{"compound": "Li8SF6", "space_group": "#148", "method": "PET-MAD-S 1.6 (machine-learned potential)", "formation enthalpy [eV atom⁻¹]": -2.77}
{"compound": "Cs3Au2Cl", "space_group": "#71", "method": "DFT-HSE06", "formation enthalpy [eV atom⁻¹]": -0.86}
{"compound": "In3Al4P6As", "space_group": "#160", "method": "DFT (LDA)", "remark": "doubtful: it includes the strain energy of another functional's geometry", "formation enthalpy [eV atom⁻¹]": -0.42}
{"compound": "Cd4HgS2Se3", "space_group": "#160", "method": "DFT-HSE06", "formation enthalpy [eV atom⁻¹]": -0.68}
{"compound": "In2Al2N3As", "space_group": "#25", "method": "DFT (LDA)", "remark": "doubtful: it includes the strain energy of another functional's geometry", "formation enthalpy [eV atom⁻¹]": -0.57}
{"compound": "TlTaF6", "space_group": "R-3", "method": "DFT-r2SCAN", "formation enthalpy [eV atom⁻¹]": -3.18}
{"compound": "HfPbS3Te", "space_group": "P3m1", "method": "DFT-HSE06", "remark": "doubtful: it includes the strain energy of another functional's geometry", "formation enthalpy [eV atom⁻¹]": -0.80}
{"compound": "La3AuIn2", "space_group": "P4/mmm", "method": "DFT (LDA)", "formation enthalpy [eV atom⁻¹]": -0.60}
{"compound": "RhAsS", "space_group": "#198", "method": "DFT-PBEsol", "formation enthalpy [eV atom⁻¹]": -0.71}
{"compound": "Ge3S3Se2Te", "space_group": "P3m1", "method": "DFT-HSE06", "remark": "doubtful: it includes the strain energy of another functional's geometry", "formation enthalpy [eV atom⁻¹]": -0.10}
{"compound": "SrLaAgSSe2", "space_group": "#63", "method": "vdW-DF-C09", "remark": "doubtful: it includes the strain energy of another functional's geometry", "formation enthalpy [eV atom⁻¹]": -1.74}
{"compound": "Ti2TaNbC4", "space_group": "#47", "method": "PET-OMAD-S (machine-learned potential)", "formation enthalpy [eV atom⁻¹]": -0.85}